Relaxed structures from a DFT study of these cases:
- an O vacancy with added N near the interface of amorphous HfO2 on amorphous SiO2 (model 2)
- an O vacancy near the interface of amorphous HfO2 on amorphous SiO2 (model 2)

They can include metastable forms and reference structures, such as a clean host or a free molecule. Learned potentials proposed many of the starting structures, and made any amorphous part.

A periodic cell (Hf40NO149Si35, charge +4, net moment 1 μB), relaxed in HSE06:
225
Lattice="11 0 0 0 11 0 0 0 24.807" pbc="T T T"
Hf 7.764 1.717 0.19
O 2.403 9.869 0.335
Hf 1.461 0.796 0.547
O 7.357 8.218 0.505
O 4.927 9.444 0.481
O 0.872 7.468 0.715
O 8.944 3.142 0.838
Hf 8.933 9.474 0.777
Hf 6.658 4.497 1.04
O 5.416 6.161 1.335
Hf 10.587 4.189 1.369
Hf 4.611 1.868 1.488
O 4.542 3.833 1.457
O 0.436 2.256 1.569
O 8.225 0.157 1.735
O 6.613 2.345 1.746
Hf 3.406 5.532 1.732
Hf 5.408 8.099 1.827
O 3.403 7.726 2.017
Hf 1.57 8.732 1.979
O 0.635 10.701 2.075
O 1.565 4.559 2.173
O 9.926 8.663 2.269
O 2.809 1.205 2.474
O 7.496 4.899 2.713
O 10.293 5.622 2.855
O 5.223 0.583 3.005
O 6.454 9.305 3.097
Hf 7.158 0.262 3.394
Hf 0.584 1.34 3.409
O 1.184 7.414 3.696
Hf 10.028 7.427 3.785
O 3.183 5.477 3.908
O 2.32 9.697 3.928
Hf 1.108 5.192 4.001
O 5.391 7.104 4.04
O 10.82 3.158 4.142
Hf 3.584 0.269 4.165
Hf 7.262 5.501 4.495
O 8.153 7.359 4.475
O 10.104 0.706 4.699
O 7.441 1.833 4.708
O 1.891 1.34 4.944
O 7.831 10.117 5.033
O 5.574 4.393 5.065
Hf 6.432 8.594 5.079
O 4.29 1.859 5.193
O 10.675 8.941 5.218
O 4.778 9.928 5.309
Hf 4.372 6.021 5.431
O 10.794 6.141 5.374
Hf 9.371 2.57 5.507
O 8.283 4.205 5.47
Hf 1.657 8.7 5.485
O 1.698 4.383 5.83
Hf 5.99 2.603 5.936
Hf 2.671 2.715 6.241
O 6.44 6.648 6.209
O 2.977 7.325 6.186
Hf 9.49 10.337 6.168
O 2.527 10.153 6.806
O 8.816 1.088 7.018
Hf 0.132 5.462 7.144
O 5.903 0.741 7.209
O 4.362 3.207 7.231
O 10.134 3.639 7.19
O 6.211 8.903 7.182
Hf 4.59 10.121 7.375
O 8.908 8.73 7.543
O 7.065 3.249 7.676
O 4.386 5.71 7.664
O 0.004 10.205 7.699
O 1.754 2.061 7.837
O 0.891 7.409 7.762
Hf 7.44 7.292 7.854
O 9.323 6.15 7.964
Hf 2.877 6.801 8.33
O 1.759 4.955 8.356
Hf 7.338 1.288 8.534
Hf 1.638 0.082 8.571
Hf 8.779 4.183 8.644
O 3.855 8.573 8.739
Hf 5.22 4.107 8.8
Hf 10.493 8.506 8.789
O 3.616 0.382 8.908
O 7.032 5.477 8.987
Hf 1.392 3.339 9.52
O 5.785 2.237 9.567
O 8.853 2.287 9.561
O 7.043 8.052 9.645
O 10.536 4.475 9.737
O 0.437 1.443 9.813
O 3.457 3.344 10.008
O 1.517 9.467 9.98
O 7.679 10.965 10.011
O 10 9.87 10.329
O 2.809 6.789 10.404
O 4.999 5.332 10.47
O 10.603 7.333 10.532
Hf 4.386 1.313 10.694
Hf 9.787 0.799 10.751
Hf 3.413 8.698 10.77
O 4.786 10.285 10.791
N 7.847 4.418 10.86
Hf 6.629 9.522 10.968
O 7.101 3.599 11.144
Hf 6.511 6.514 11.066
O 1.5 4.402 11.31
O 5.178 7.944 11.444
Hf 10.85 5.475 11.553
O 2.642 1.356 11.666
Hf 3.45 4.927 11.701
Hf 0.249 8.951 11.817
O 7.78 7.994 11.999
O 5.886 1.179 12.123
O 0.271 0.284 12.202
O 9.436 4.18 12.236
O 8.582 1.593 12.55
O 2.225 9.093 12.596
Si 1.579 1.065 12.847
O 0.53 7.072 12.813
O 7.423 10.227 12.822
O 4.659 3.862 12.884
O 6.429 5.754 12.86
Si 7.109 0.866 13.065
O 9.825 9.212 13.129
Si 8.797 3.129 13.295
O 2.854 5.984 13.285
Si 8.3 8.835 13.283
O 1.125 2.446 13.542
O 7.269 3.419 13.604
Si 5.964 4.437 13.661
O 0.462 4.909 13.73
Si 1.425 6.247 13.94
O 2.293 0.213 14.017
Si 2.359 9.621 14.195
O 9.799 3.009 14.532
Si 0.359 3.464 14.514
O 6.965 1 14.63
O 7.889 8.21 14.667
O 3.726 9.038 14.774
O 1.096 9.213 15.125
O 5.823 4.653 15.243
O 1.403 6.746 15.459
O 8.203 5.787 15.688
O 5.95 9.915 15.818
Si 6.136 0.497 15.929
O 0.958 3.781 15.937
Si 8.486 7.376 15.937
O 4.659 1.159 16.013
O 10.045 7.717 15.993
Si 0.614 8.017 16.139
Si 4.653 8.991 16.107
Si 7.024 4.84 16.33
O 5.199 7.513 16.389
O 7.632 3.443 16.845
O 2.637 2.317 17.139
O 6.967 0.952 17.227
O 7.677 7.819 17.257
Si 4.126 1.823 17.411
Si 1.438 3.338 17.416
O 3.831 9.492 17.388
O 6.402 5.566 17.619
Si 6.222 7.155 17.606
O 0.932 8.277 17.689
Si 6.83 2.452 17.846
O 5.262 2.896 17.835
O 0.126 2.726 18.141
O 2.021 4.522 18.357
O 4.083 0.767 18.625
Si 3.61 10.25 18.805
O 5.651 7.653 18.979
Si 0.84 9.119 19.094
O 10.515 10.048 19.145
O 2.054 10.16 19.139
O 7.4 2.433 19.334
Si 10.608 3.144 19.622
O 9.604 4.433 19.556
Si 2.132 4.462 19.986
O 4.433 9.641 20.043
O 8.187 10.995 20.123
O 9.792 1.963 20.329
Si 8.225 1.573 20.408
O 0.867 8.197 20.426
Si 5.239 8.302 20.372
Si 9.495 10.081 20.389
O 0.934 3.482 20.491
O 3.563 3.894 20.468
O 1.914 5.907 20.615
O 7.875 6.321 20.589
O 9.06 8.566 20.585
Si 9.114 5.3 20.835
O 4.394 7.231 21.217
O 6.558 8.612 21.236
O 10.364 6.17 21.307
Si 0.814 6.845 21.317
Si 7.921 7.763 21.336
O 6.022 4.068 21.549
Si 4.437 3.915 21.816
O 10.174 10.573 21.776
O 7.61 1.941 21.875
O 8.613 4.325 22.032
Si 7.287 3.475 22.346
O 4.27 2.414 22.481
O 4.022 5.2 22.735
Si 4.41 6.796 22.766
O 1.154 6.994 22.891
O 8.278 7.611 22.92
O 3.928 10.691 23.133
Si 10.19 10.738 23.353
Si 4.3 1.218 23.535
O 5.862 6.868 23.475
O 3.59 8.013 23.516
O 0.333 0.785 23.785
O 6.957 3.338 23.938
O 8.747 0.191 24.046
Si 7.331 7.06 24.102
O 10.346 9.382 24.239
Si 3.723 9.46 24.215
Si 1.155 6.349 24.377
O 5.599 1.186 24.541
O 0.071 5.147 24.58
O 3.208 1.647 24.711
O 7.821 5.726 24.804
O 2.613 5.765 24.795

A periodic cell (Hf40NO149Si35, charge +3), relaxed in HSE06:
225
Lattice="11 0 0 0 11 0 0 0 24.807" pbc="T T T"
O 2.611 5.776 0.031
Hf 7.772 1.731 0.241
O 2.41 9.901 0.392
O 7.361 8.216 0.484
O 4.937 9.443 0.464
Hf 1.445 0.807 0.614
O 0.898 7.513 0.763
Hf 8.919 9.469 0.833
O 8.948 3.159 0.87
Hf 6.652 4.508 1.049
O 5.415 6.175 1.327
Hf 4.592 1.886 1.537
O 4.544 3.856 1.488
Hf 10.591 4.194 1.467
O 0.438 2.262 1.639
O 8.244 0.183 1.761
O 6.603 2.37 1.776
Hf 3.413 5.549 1.779
Hf 5.421 8.11 1.824
O 3.422 7.757 2.054
Hf 1.599 8.753 2.059
O 1.579 4.569 2.235
O 0.642 10.708 2.15
O 9.896 8.661 2.324
O 2.81 1.223 2.536
O 7.535 4.95 2.689
O 10.314 5.645 2.923
O 5.227 0.548 2.986
O 6.524 9.289 3.055
Hf 7.16 0.253 3.412
Hf 0.643 1.359 3.495
O 1.203 7.446 3.751
O 3.198 5.546 3.94
Hf 10.056 7.459 3.872
O 5.43 7.115 4.023
O 2.34 9.75 4.015
Hf 1.143 5.265 4.055
O 10.763 3.142 4.169
Hf 3.66 0.308 4.259
Hf 7.264 5.496 4.493
O 8.181 7.339 4.532
O 7.515 1.769 4.72
O 10.195 0.716 4.837
O 1.961 1.391 5.018
O 5.54 4.439 4.975
O 7.896 10.098 5.011
O 4.375 2.004 5.114
Hf 6.467 8.593 5.054
O 10.703 8.946 5.268
O 4.875 9.979 5.312
O 10.795 6.122 5.445
O 8.063 4.058 5.528
Hf 4.422 6.066 5.472
Hf 9.38 2.548 5.567
Hf 1.695 8.787 5.601
O 1.7 4.375 5.834
Hf 6.121 2.713 5.938
O 6.456 6.597 6.195
O 3.006 7.364 6.216
Hf 9.494 10.35 6.224
Hf 2.796 2.781 6.264
O 2.643 10.206 6.873
O 5.877 0.899 7.031
O 6.279 8.851 7.093
O 8.811 1.052 7.183
O 4.495 3.29 7.238
O 10.075 3.649 7.196
Hf 0.213 5.416 7.218
Hf 4.756 10.159 7.5
O 8.947 8.757 7.566
O 0.115 10.184 7.643
O 4.495 5.778 7.707
O 1.861 2.069 7.837
O 7.194 3.199 7.84
Hf 7.474 7.305 7.838
O 0.936 7.377 7.799
O 9.297 6.156 7.921
O 1.945 4.921 8.288
Hf 2.96 6.819 8.357
Hf 1.706 0.105 8.579
Hf 7.154 1.14 8.577
Hf 8.796 4.32 8.706
O 3.891 8.594 8.805
Hf 10.558 8.554 8.768
Hf 5.319 4.117 8.889
O 3.621 0.425 9.037
O 7.104 5.462 9.095
O 6.058 10.498 9.091
Hf 1.501 3.352 9.504
O 10.744 4.662 9.467
O 7.139 8.021 9.612
O 5.84 2.292 9.692
O 0.394 1.513 9.761
O 3.515 3.385 10.011
O 1.589 9.498 10.006
O 8.059 0.327 10.226
O 10.119 9.888 10.313
O 2.833 6.744 10.433
O 8.983 3.013 10.472
O 5.087 5.307 10.541
O 10.704 7.395 10.462
Hf 4.391 1.304 10.768
Hf 3.429 8.702 10.831
Hf 6.535 9.585 10.802
Hf 9.896 0.788 10.876
Hf 6.664 6.481 11.077
O 4.599 10.295 11.214
O 1.491 4.383 11.283
O 5.282 7.952 11.292
O 8.811 5.131 11.366
Hf 10.856 5.581 11.376
N 9.321 3.822 11.584
O 2.634 1.533 11.736
Hf 3.431 4.969 11.668
Hf 0.261 8.984 11.825
O 7.873 7.984 11.918
O 5.929 1.216 12.11
O 0.373 0.246 12.245
O 2.195 9.064 12.648
O 8.612 1.448 12.66
O 0.44 7.105 12.782
O 7.306 10.158 12.8
Si 1.619 1.109 12.907
O 4.559 3.898 12.92
O 6.316 5.856 12.907
Si 7.09 0.772 13.057
Si 8.648 3.047 13.086
O 9.79 9.322 13.092
O 7.152 3.456 13.228
Si 8.284 8.833 13.211
O 2.778 6.017 13.261
O 0.984 2.399 13.642
Si 5.905 4.471 13.592
O 0.373 4.934 13.632
Si 1.342 6.27 13.885
O 2.357 0.231 14.039
Si 2.361 9.633 14.21
O 9.623 3.258 14.319
Si 0.221 3.535 14.466
O 6.939 1.021 14.615
O 7.9 8.184 14.603
O 3.723 9.02 14.764
O 5.932 4.534 15.195
O 1.109 9.253 15.174
O 1.308 6.75 15.414
O 8.246 5.791 15.692
O 5.951 9.908 15.794
Si 6.113 0.494 15.902
O 0.744 3.834 15.931
Si 8.47 7.398 15.905
O 4.633 1.147 15.978
O 10.012 7.799 16.023
Si 0.592 8.037 16.143
Si 4.651 8.99 16.084
Si 7.08 4.815 16.304
O 5.161 7.5 16.373
O 7.675 3.43 16.873
O 2.633 2.456 16.969
O 6.936 0.942 17.209
O 7.63 7.826 17.215
Si 4.078 1.872 17.332
Si 1.378 3.377 17.359
O 3.835 9.526 17.356
O 6.396 5.546 17.563
Si 6.194 7.132 17.574
O 0.932 8.248 17.702
Si 6.815 2.441 17.83
O 5.25 2.896 17.785
O 0.139 2.675 18.134
O 1.961 4.529 18.349
O 3.919 0.841 18.559
Si 3.613 10.284 18.768
O 5.606 7.593 18.959
Si 0.852 9.073 19.121
O 10.556 10.046 19.179
O 2.095 10.074 19.193
O 7.363 2.397 19.326
O 9.621 4.41 19.538
Si 10.609 3.108 19.609
O 4.558 9.735 19.948
Si 2.111 4.442 19.979
O 8.198 10.967 20.12
O 9.77 1.944 20.313
Si 5.249 8.339 20.322
Si 8.203 1.548 20.398
Si 9.516 10.07 20.409
O 0.934 3.437 20.483
O 3.555 3.897 20.457
O 7.89 6.3 20.547
O 0.851 8.153 20.453
O 1.893 5.872 20.642
O 9.092 8.546 20.574
Si 9.112 5.266 20.82
O 4.336 7.358 21.206
O 6.586 8.598 21.168
O 10.352 6.126 21.329
Si 7.937 7.74 21.299
Si 0.798 6.809 21.356
O 6 4.069 21.57
Si 4.409 3.949 21.824
O 10.163 10.564 21.811
O 7.574 1.918 21.853
O 8.595 4.286 22
Si 7.268 3.448 22.346
O 4.219 2.47 22.531
O 3.998 5.274 22.689
Si 4.371 6.873 22.745
O 1.127 6.964 22.93
O 8.266 7.592 22.884
O 3.888 10.739 23.163
O 5.825 6.956 23.441
Si 10.166 10.735 23.393
O 3.531 8.057 23.52
Si 4.262 1.264 23.582
O 0.32 0.765 23.842
O 6.968 3.313 23.94
O 8.725 0.208 24.062
Si 7.302 7.077 24.069
Si 3.702 9.494 24.239
O 10.305 9.371 24.271
Si 1.15 6.365 24.443
O 5.564 1.217 24.579
O 0.058 5.178 24.682
O 7.756 5.717 24.737
O 3.175 1.686 24.763

A periodic cell (Hf40NO149Si35, charge +3), relaxed in HSE06:
225
Lattice="11 0 0 0 11 0 0 0 24.807" pbc="T T T"
Hf 7.77 1.703 0.222
O 2.391 9.86 0.361
O 7.374 8.21 0.503
O 4.919 9.429 0.503
Hf 1.456 0.785 0.576
O 0.88 7.448 0.719
Hf 8.94 9.459 0.828
O 8.945 3.129 0.855
Hf 6.639 4.492 1.038
O 5.398 6.157 1.318
Hf 10.586 4.178 1.406
Hf 4.604 1.858 1.508
O 4.534 3.825 1.47
O 0.431 2.248 1.585
Hf 3.391 5.526 1.743
O 8.237 0.157 1.765
O 6.608 2.339 1.762
Hf 5.387 8.081 1.862
O 3.383 7.712 2.022
Hf 1.533 8.714 2.01
O 0.616 10.692 2.09
O 1.559 4.556 2.189
O 9.97 8.632 2.288
O 2.807 1.184 2.478
O 7.479 4.92 2.692
O 10.289 5.603 2.889
O 5.217 0.592 3.034
O 6.463 9.315 3.089
Hf 7.155 0.271 3.418
Hf 0.564 1.335 3.438
O 1.186 7.395 3.707
Hf 10.031 7.406 3.829
O 3.191 5.459 3.912
Hf 1.113 5.186 4.032
O 5.359 7.136 4.009
O 2.294 9.685 3.952
Hf 3.564 0.251 4.184
O 10.822 3.151 4.151
O 8.14 7.369 4.449
Hf 7.268 5.502 4.491
O 10.085 0.708 4.705
O 7.446 1.85 4.732
O 1.881 1.339 4.953
O 7.813 10.129 5.045
O 5.596 4.385 5.076
Hf 6.416 8.601 5.082
O 4.273 1.824 5.227
O 10.661 8.929 5.219
O 4.775 9.933 5.312
O 8.381 4.27 5.409
Hf 4.382 6.025 5.436
O 10.826 6.148 5.42
Hf 9.371 2.582 5.536
Hf 1.642 8.694 5.532
O 1.714 4.372 5.837
Hf 5.974 2.578 5.957
O 6.419 6.68 6.155
O 2.99 7.33 6.182
Hf 9.481 10.329 6.185
Hf 2.679 2.71 6.264
O 2.526 10.151 6.805
O 8.861 1.063 7.059
O 5.909 0.725 7.236
O 4.379 3.215 7.249
O 10.153 3.652 7.174
Hf 0.155 5.452 7.205
O 6.172 8.89 7.195
Hf 4.574 10.128 7.395
O 8.834 8.76 7.517
O 7.151 3.152 7.585
O 4.401 5.726 7.633
O 0.018 10.131 7.683
O 1.743 2.057 7.836
O 0.929 7.423 7.765
Hf 7.389 7.282 7.867
O 9.382 6.266 8.029
O 1.837 4.953 8.341
Hf 2.906 6.814 8.341
Hf 7.351 1.283 8.548
Hf 1.615 0.062 8.595
Hf 8.765 4.167 8.653
O 7.018 5.382 8.661
Hf 10.416 8.419 8.735
Hf 5.246 4.143 8.811
O 3.859 8.59 8.751
O 3.595 0.426 8.883
Hf 1.419 3.332 9.51
O 5.838 2.29 9.587
O 8.828 2.332 9.605
O 10.649 4.489 9.62
O 7.001 7.96 9.688
O 0.422 1.442 9.789
O 3.495 3.366 10.019
O 1.581 9.543 10.045
O 7.722 10.96 10.033
O 10.028 9.852 10.274
O 4.986 5.455 10.412
O 2.787 6.836 10.415
O 10.633 7.341 10.498
N 8.052 5.095 10.553
Hf 9.778 0.786 10.736
Hf 4.4 1.35 10.671
O 4.84 10.317 10.691
Hf 3.444 8.727 10.794
Hf 6.642 9.481 10.949
O 7.161 4.408 11.05
O 1.52 4.409 11.295
Hf 6.505 6.479 11.343
Hf 10.85 5.469 11.477
O 5.178 8.026 11.552
O 2.651 1.359 11.666
Hf 3.459 4.962 11.667
Hf 0.261 8.947 11.768
O 5.852 1.191 12.125
O 9.546 4.1 12.111
O 7.802 8 12.058
O 0.258 0.309 12.178
O 8.555 1.586 12.503
O 2.211 9.086 12.615
Si 1.566 1.078 12.833
O 4.643 3.846 12.841
O 0.508 7.064 12.783
O 7.412 10.241 12.831
Si 7.095 0.879 13.033
O 9.848 9.26 13.106
Si 8.786 3.151 13.157
O 6.171 5.91 13.16
O 2.841 5.979 13.268
Si 8.329 8.883 13.304
O 7.269 3.527 13.415
O 1.102 2.447 13.547
Si 5.905 4.411 13.688
O 0.444 4.911 13.726
Si 1.406 6.242 13.906
O 2.25 0.216 14.018
Si 2.323 9.626 14.2
O 9.729 3.036 14.457
Si 0.296 3.466 14.488
O 6.953 1.076 14.6
O 7.943 8.26 14.7
O 3.7 9.063 14.779
O 1.074 9.212 15.153
O 5.83 4.411 15.292
O 1.405 6.741 15.432
O 8.139 5.781 15.666
O 5.956 9.941 15.756
Si 6.142 0.524 15.89
O 0.852 3.749 15.946
Si 8.476 7.358 15.945
O 4.661 1.168 16.008
O 10.046 7.647 16.039
Si 0.613 7.988 16.141
Si 4.664 9.018 16.076
Si 7.015 4.789 16.341
O 5.203 7.535 16.356
O 7.691 3.453 16.935
O 2.656 2.37 17.084
O 6.98 0.947 17.197
O 7.662 7.79 17.27
Si 4.127 1.842 17.396
Si 1.409 3.321 17.399
O 3.877 9.52 17.379
O 6.344 5.549 17.587
Si 6.194 7.14 17.585
O 0.945 8.243 17.694
O 5.286 2.879 17.847
Si 6.852 2.427 17.864
O 0.147 2.651 18.165
O 1.979 4.501 18.361
O 4.027 0.798 18.618
Si 3.63 10.26 18.797
O 5.6 7.613 18.961
Si 0.861 9.078 19.102
O 10.546 10.023 19.168
O 2.086 10.103 19.155
O 7.398 2.364 19.359
Si 10.622 3.086 19.637
O 9.618 4.376 19.559
Si 2.128 4.426 19.988
O 4.497 9.676 20.019
O 8.204 10.943 20.145
Si 8.233 1.52 20.433
O 9.8 1.915 20.353
O 0.875 8.155 20.433
Si 5.242 8.301 20.352
Si 9.518 10.033 20.407
O 0.944 3.436 20.508
O 3.568 3.873 20.464
O 1.916 5.867 20.627
O 7.887 6.273 20.573
O 9.085 8.512 20.569
Si 9.121 5.25 20.832
O 4.365 7.277 21.223
O 6.583 8.574 21.191
O 10.367 6.123 21.303
Si 0.815 6.805 21.326
Si 7.936 7.717 21.317
O 6.027 4.031 21.552
Si 4.438 3.903 21.818
O 10.176 10.515 21.806
O 7.611 1.897 21.892
O 8.616 4.278 22.028
Si 7.288 3.435 22.355
O 4.258 2.41 22.5
O 4.037 5.21 22.713
Si 4.401 6.813 22.766
O 1.144 6.958 22.898
O 8.28 7.58 22.901
O 3.916 10.683 23.157
Si 10.184 10.705 23.383
O 5.856 6.904 23.458
O 3.567 8.007 23.535
Si 4.289 1.212 23.558
O 0.332 0.75 23.805
O 6.96 3.309 23.944
O 8.746 0.173 24.07
Si 7.326 7.062 24.095
Si 3.709 9.451 24.246
O 10.33 9.349 24.271
Si 1.151 6.321 24.392
O 5.589 1.177 24.56
O 0.057 5.13 24.604
O 3.198 1.645 24.728
O 2.608 5.727 24.792
O 7.789 5.709 24.776

A periodic cell (Hf40NO149Si35, charge +2, net moment 1 μB), relaxed in HSE06:
225
Lattice="11 0 0 0 11 0 0 0 24.807" pbc="T T T"
O 3.151 1.662 0.016
O 2.53 5.793 0.044
Hf 7.732 1.763 0.261
O 2.431 9.865 0.443
O 7.252 8.074 0.491
O 4.947 9.387 0.457
Hf 1.429 0.718 0.622
O 0.817 7.603 0.672
O 8.745 3.303 1.016
Hf 6.667 4.505 1.08
Hf 8.709 9.284 1.175
O 5.367 6.155 1.266
O 4.58 3.821 1.504
Hf 10.561 4.156 1.463
Hf 4.536 1.842 1.619
O 0.337 2.188 1.591
O 8.253 0.185 1.658
Hf 3.399 5.518 1.754
Hf 5.412 8.061 1.84
O 6.561 2.178 1.994
O 3.394 7.707 2.04
Hf 1.551 8.678 2.113
O 1.58 4.477 2.21
O 0.672 10.654 2.193
O 9.998 8.562 2.405
O 2.759 1.234 2.602
O 7.433 5.117 2.712
O 5.107 0.319 2.932
O 10.273 5.522 2.94
O 6.792 9.247 2.873
Hf 7.079 0.365 3.292
Hf 0.687 1.348 3.479
O 1.188 7.26 3.619
O 3.233 5.497 3.9
Hf 10.119 7.346 3.946
Hf 1.164 5.162 4.038
O 5.416 7.221 3.99
O 2.301 9.668 4.14
O 10.861 3.13 4.206
Hf 3.626 0.213 4.332
Hf 7.288 5.485 4.569
O 8.234 7.324 4.629
O 7.546 1.757 4.688
O 10.245 0.692 4.791
O 7.936 10.148 4.903
O 1.966 1.364 5.048
O 5.559 4.465 5.034
Hf 6.549 8.624 5.011
O 4.423 1.95 5.072
O 10.736 8.878 5.242
O 4.997 9.993 5.278
O 10.823 6.027 5.443
Hf 4.405 6.118 5.427
O 8.142 4.025 5.481
Hf 9.433 2.499 5.574
Hf 6.155 2.672 5.937
O 1.816 4.407 5.86
Hf 1.683 8.922 5.881
Hf 9.5 10.316 6.121
Hf 2.845 2.764 6.229
O 6.439 6.63 6.183
O 3.072 7.467 6.224
O 2.834 10.373 6.83
O 6.421 8.894 7.048
O 6.011 0.921 7.058
O 8.903 1.007 7.115
O 4.516 3.216 7.242
O 10.114 3.647 7.183
Hf 0.217 5.404 7.238
O 9.02 8.786 7.542
O 0.367 10.06 7.457
Hf 4.905 10.208 7.485
O 4.473 5.736 7.643
O 1.014 7.412 7.722
O 1.907 2.117 7.826
O 7.162 3.232 7.753
Hf 7.56 7.29 7.799
O 9.404 6.189 7.966
Hf 3.008 6.83 8.343
O 1.907 4.98 8.362
Hf 1.769 0.154 8.597
Hf 7.306 1.205 8.686
Hf 8.812 4.173 8.731
Hf 10.613 8.538 8.724
Hf 5.354 4.109 8.836
O 3.957 8.612 8.78
O 7.146 5.447 9.038
O 3.658 0.455 9.073
O 6.124 10.542 9.083
Hf 1.541 3.338 9.519
O 10.718 4.516 9.584
O 7.164 8.008 9.557
O 0.535 1.482 9.75
O 5.894 2.321 9.709
O 8.879 2.397 9.693
O 3.55 3.403 10.018
O 1.66 9.504 9.985
O 10.232 9.963 10.159
O 8.031 0.109 10.361
O 2.861 6.786 10.42
O 10.726 7.417 10.434
O 5.109 5.335 10.476
Hf 9.853 0.859 10.768
Hf 4.428 1.344 10.784
Hf 3.486 8.741 10.806
Hf 6.587 9.59 10.774
Hf 6.684 6.489 11.006
O 8.647 5.042 11.186
O 4.667 10.323 11.222
O 1.535 4.441 11.299
O 5.298 7.934 11.272
Hf 10.912 5.592 11.385
Hf 3.471 5.033 11.636
O 2.664 1.563 11.739
Hf 0.294 9.041 11.752
O 7.883 8.015 11.884
N 9.33 4.298 12.039
O 0.354 0.329 12.197
O 5.919 1.308 12.164
O 8.604 1.585 12.598
O 2.197 9.111 12.628
O 6.411 5.841 12.85
O 0.474 7.136 12.764
O 7.315 10.2 12.799
Si 1.613 1.147 12.879
O 4.579 3.956 12.899
Si 7.119 0.823 13.036
O 9.807 9.363 13.004
Si 8.649 3.134 13.209
O 2.831 6.088 13.241
Si 8.301 8.881 13.164
O 7.141 3.453 13.443
O 1.038 2.453 13.638
Si 5.904 4.526 13.604
O 0.453 4.969 13.693
Si 1.396 6.322 13.876
O 2.332 0.263 14.026
Si 2.338 9.669 14.194
O 9.69 3.216 14.407
Si 0.278 3.559 14.498
O 6.992 1 14.612
O 7.94 8.234 14.566
O 3.689 9.042 14.767
O 5.827 4.701 15.201
O 1.081 9.301 15.161
O 1.366 6.815 15.406
O 8.214 5.824 15.649
O 5.926 9.908 15.788
Si 6.117 0.492 15.869
Si 8.472 7.425 15.867
O 4.636 1.155 15.95
O 0.77 3.836 15.979
O 10.024 7.778 15.998
Si 0.594 8.071 16.126
Si 4.623 8.996 16.079
Si 7.032 4.872 16.271
O 5.151 7.512 16.369
O 7.609 3.45 16.757
O 2.612 2.402 16.994
O 6.928 0.948 17.181
O 7.63 7.863 17.176
Si 4.078 1.852 17.319
Si 1.369 3.334 17.396
O 3.805 9.512 17.36
O 6.423 5.582 17.579
Si 6.202 7.168 17.563
O 0.903 8.29 17.691
Si 6.806 2.461 17.759
O 5.234 2.899 17.763
O 0.121 2.637 18.169
O 1.954 4.481 18.385
O 3.949 0.819 18.548
Si 3.584 10.277 18.77
O 5.615 7.636 18.945
Si 0.813 9.095 19.12
O 7.421 2.441 19.221
O 2.057 10.101 19.187
O 10.516 10.061 19.2
O 9.594 4.387 19.537
Si 10.57 3.079 19.636
Si 2.07 4.411 20.015
O 4.499 9.718 19.967
O 8.146 10.973 20.09
Si 5.207 8.327 20.323
Si 8.141 1.558 20.355
O 9.721 1.932 20.361
O 0.811 8.143 20.429
Si 9.446 10.055 20.41
O 0.886 3.415 20.52
O 3.501 3.855 20.506
O 7.836 6.271 20.526
O 9.004 8.526 20.503
O 1.839 5.855 20.637
Si 9.058 5.241 20.813
O 4.282 7.32 21.167
O 6.53 8.579 21.189
O 10.293 6.12 21.31
Si 0.742 6.801 21.337
Si 7.885 7.713 21.279
O 5.929 4.137 21.614
O 7.373 1.94 21.721
O 10.067 10.465 21.841
Si 4.35 3.95 21.874
O 8.538 4.251 21.985
Si 7.192 3.436 22.334
O 4.199 2.477 22.601
O 3.884 5.276 22.704
Si 4.308 6.862 22.719
O 1.066 6.96 22.908
O 8.224 7.545 22.856
O 3.893 10.741 23.209
O 5.777 6.909 23.372
Si 10.026 10.861 23.392
O 3.498 8.063 23.49
Si 4.249 1.263 23.646
O 8.855 0.911 23.75
O 0.437 0.524 23.801
O 6.904 3.279 23.93
Si 7.241 7.019 24.019
Si 3.696 9.472 24.263
Si 1.079 6.392 24.436
O 9.722 9.605 24.389
O 5.545 1.219 24.656
O 10.989 5.204 24.7
O 7.698 5.652 24.669
